DFT results

gas-phase reaction AlH2F → AlHF + H by PBE0-D3(BJ) (remark: not checked against measurements) => reaction enthalpy at 298 K 332.8 kJ/mol, reaction entropy at 298 K and 1 bar 120 J/(mol K)
gas-phase reaction Ti(NMe2)4 + H2 → TiH(NMe2)3 + HNMe2 by PBE0-D3(BJ) (remark: not checked against measurements) => reaction enthalpy at 298 K 86.0 kJ/mol, reaction entropy at 298 K and 1 bar 47 J/(mol K)
gas-phase reaction Ni(dmap)2 → Ni(dmap) + dmap, dmap: 1-dimethylamino-2-propoxide by ωB97M-V//PBE0-D3(BJ) (remark: not checked against measurements; unsure, as CCSD(T) disagrees; a ground state's spin is unsure) => reaction enthalpy at 298 K 438.6 kJ/mol
gas-phase reaction MoO2F → MoO2 + F by RPBE//PBE0-D3(BJ) => reaction enthalpy at 298 K 561.7 kJ/mol
the gas-phase reaction YCp3 + H2O → YCp2(OH) + CpH by ωB97M(2)//PBE0-D3(BJ) (remark: not checked against measurements) => reaction enthalpy at 298 K 27.2 kJ/mol
gas-phase reaction Al(N(CH3)2)2(MeCp) → Al(cyclo[C(CH2)CHCHCHCH])(N(CH3)2) + HN(CH3)2 by CCSD(T)//PBE0-D3(BJ) (remark: not checked against measurements) => reaction enthalpy at 298 K 224.1 kJ/mol
gas-phase reaction Al(MeCp)(CH3)2 → AlH(CH3)2 + cyclo[C(CH2)CHCHCHCH] by ωB97M-V//PBE0-D3(BJ) in PySCF (remark: this method missed its lab check) => reaction enthalpy at 298 K 201.5 kJ/mol
gas-phase reaction Ru(Me-amd)2(CO)2 → RuH(Me-amd)(CO)2 + CH3NC(CH3)NCH2, Me-amd: N,N'-dimethylacetamidinate by r2SCAN+rVV10//PBE0-D3(BJ) (remark: not checked against measurements) => reaction enthalpy at 298 K 205.7 kJ/mol
gas-phase reaction Al(nBu)Cl2 → AlHCl2 + C4H8, C4H8: 1-butene by r2SCAN-D4//PBE0-D3(BJ) (remark: not checked against measurements) => reaction enthalpy at 298 K 132.3 kJ/mol
gas-phase reaction Zn(C2H5)(hfac) → Zn(hfac) + C2H5, hfac: hexafluoroacetylacetonate by r2SCAN+rVV10//PBE0-D3(BJ) (remark: not checked against measurements) => reaction enthalpy at 298 K 263.2 kJ/mol
gas-phase reaction Al(CH3)3 + SiCl(OSiH3)3 → Al(CH3)2Cl + Si(CH3)(OSiH3)3, second reactant: a molecular model of a chloride; surface modeled: silica by PBE0-D3(BJ)//ωB97X-D3(BJ) (remark: not checked against measurements) => reaction enthalpy at 298 K -83.0 kJ/mol
gas-phase reaction of WCl$_6$ with HN(CH$_3$)$_2$ to form W(N(CH$_3$)$_2$)Cl$_5$ by proton transfer and HCl elimination by CCSD(T)//ωB97X-D3(BJ) (remark: the same calculation in ωB97M-V missed its lab check on transition metals' reaction enthalpies) => reaction enthalpy at 298 K -59.5 kJ/mol
gas-phase reaction AlH2(NEt2) → AlH3 + EtN=CHMe by r2SCAN-D4//PBE0-D3(BJ) (remark: not checked against measurements) => reaction enthalpy at 298 K 170.6 kJ/mol
formation of MoI$_3$ and HI from MoI$_4$ and a free H atom via gas-phase abstraction by PBE0-D3(BJ)//ωB97X-D3(BJ) (remark: the same calculation in ωB97M-V missed its lab check on transition metals' reaction enthalpies) => reaction enthalpy at 298 K -65.2 kJ/mol
the gas-phase reaction Cu(hfac) + H2O → Cu(OH) + Hhfac, hfac: hexafluoroacetylacetonato by CCSD(T)//PBE0-D3(BJ) (remark: not checked against measurements; a large T1 diagnostic) => reaction enthalpy at 298 K 150.4 kJ/mol
gas-phase reaction Rh(hfac)(CO)2 → Rh(hfac)(CO) + CO, hfac: hexafluoroacetylacetonate by PBE0-D3(BJ) (remark: not checked against measurements) => reaction enthalpy at 298 K 227.3 kJ/mol, reaction entropy at 298 K and 1 bar 162 J/(mol K)